{"compound": "CrB-type WB", "system": "neutral boron vacancy (VB), tungsten-rich, 28 atoms/cell", "method": "DFT-r2SCAN", "remark": "doubtful: it includes the strain energy of another functional's geometry", "defect formation energy [eV]": -0.41}
{"compound": "AgAl3", "space_group": "C2/m", "system": "(010) surface, 7.4 Å film", "method": "DFT-PBE", "mean distance to the nearest neighbour [Å]": 2.766, "distance between the film's outermost nuclei [Å]": 5.706, "shortest distance between two atoms [Å]": 2.728}
{"compound": "CsI3(010) surface", "space_group": "Pnma, orthorhombic", "system": "slab thickness = 13.6 Å", "method": "DFT-PBEsol", "mean distance to the nearest neighbour [Å]": 3.132, "distance between the film's outermost nuclei [Å]": 10.40, "shortest distance between two atoms [Å]": 2.882}
{"compound": "Si2P2O", "space_group": "Cmc21", "system": "neutral P vacancy, 30-atom cell", "method": "DFT-PBE", "mean outward shift of the defect site's first shell of neighbours [Å]": -0.355, "largest shift of a host atom [Å]": 0.724}
{"compound": "ordered Cd0.5Zn0.5O", "space_group": "Pmn2_1, orthorhombic", "method": "HSE03", "calculated band gap [eV]": 1.41}
{"compound": "w-BN(11-20) surface", "system": "slab thickness = 7.6 Å", "measured": "BN (cubic, F-43m): electron affinity = -0.3 eV", "method": "DFT-PBEsol", "electron affinity [eV]": 2.77}
{"compound": "Fe6Sn3SiGe2", "space_group": "P3m1", "method": "PET-OMat-S (machine-learned potential)", "bulk modulus [GPa]": 106}
{"compound": "ordered Mg0.5Zn0.5O(11-20) surface", "space_group": "R3m, rhombohedral", "system": "slab thickness = 6.5 Å", "method": "PBEsol+D3", "electron affinity [eV]": 3.49}
{"compound": "Sr2NF", "system": "(11-20)-oriented slab, ~8 Å thick ({110} of the parent cubic lattice)", "method": "DFT-PBEsol", "electron affinity [eV]": 1.84}
{"compound": "TaW2(001) surface", "space_group": "Fmmm, orthorhombic", "system": "slab thickness = 20.2 Å", "method": "DFT-PBE", "density of states within about 0.2 eV of the Fermi level [states/eV per atom]": 0.545}
{"compound": "B3 CaS", "system": "substitutional arsenic impurity at the sulfur site (AsS), sublattice concentration 1/16", "method": "WC", "remark": "doubtful: it includes the strain energy of another functional's geometry", "substitution energy [eV]": 3.66}
{"compound": "ordered Ge0.75Si0.25", "space_group": "Imm2, orthorhombic", "method": "HSE06@PBE", "calculated band gap [eV]": 0.64}
{"compound": "3R-CuInO2", "system": "substitutional silicon impurity at the indium site (SiIn), sublattice concentration 1/7", "method": "DFT-PBE", "lattice constant a [Å]": 3.291, "lattice constant c [Å]": 17.45, "mean distance from the doped site to its 6 nearest neighbours [Å]": 1.853, "change in volume per atom [%]": -4.098}
{"compound": "CuPt-ordered Ga0.5Al0.5As(11-20) surface", "space_group": "R3m, rhombohedral", "system": "slab thickness = 12.1 Å", "method": "MS2", "ionization potential [eV]": 5.38}
{"compound": "TiAl4", "space_group": "R-3m", "method": "PET-OMAD-S (machine-learned potential)", "energy of formation [eV per atom]": -0.11}
{"compound": "FeOCl", "space_group": "Pmmn, orthorhombic", "system": "2D form, 1 layer thick", "method": "LDA+U", "remark": "not the ground state", "electron affinity [eV]": 6.36}